{"formula": "amorphous Si10Sb14Te61Se15", "xc": "r2SCAN+rVV10", "remark": "a learned potential made the glass; its conductivities tend to be high", "minimum thermal conductivity κ_min at room temperature from the Cahill model [W/(m K)]": 0.23, "high-temperature limit of the Cahill-Pohl minimum thermal conductivity [W/(m K)]": 0.23, "longitudinal speed of sound [km/s]": 2.16, "transverse speed of sound [km/s]": 1.13}
{"formula": "amorphous Ga19Ge28Se53", "xc": "r2SCAN+rVV10", "remark": "a learned potential made the glass; its conductivities tend to be high", "minimum thermal conductivity κ_min at room temperature from the Cahill model [W/(m K)]": 0.38, "high-temperature limit of the Cahill-Pohl minimum thermal conductivity [W/(m K)]": 0.39, "longitudinal speed of sound [km/s]": 2.94, "transverse speed of sound [km/s]": 1.63}
{"formula": "amorphous Si46N34C20 at 2.736 g/cm³", "xc": "r2SCAN+rVV10", "remark": "a learned potential made the glass; the glass is under strong stress", "minimum thermal conductivity κ_min at room temperature from the Cahill model [W/(m K)]": 1.5, "high-temperature limit of the Cahill-Pohl minimum thermal conductivity [W/(m K)]": 2.3, "longitudinal speed of sound [km/s]": 9.89, "transverse speed of sound [km/s]": 6.21}
{"formula": "amorphous Hf54Sc46 oxynitride with 50% N", "xc": "r2SCAN+rVV10", "remark": "a learned potential made the glass", "minimum thermal conductivity κ_min at room temperature from the Cahill model [W/(m K)]": 0.99, "high-temperature limit of the Cahill-Pohl minimum thermal conductivity [W/(m K)]": 1.1, "longitudinal speed of sound [km/s]": 5.44, "transverse speed of sound [km/s]": 2.84}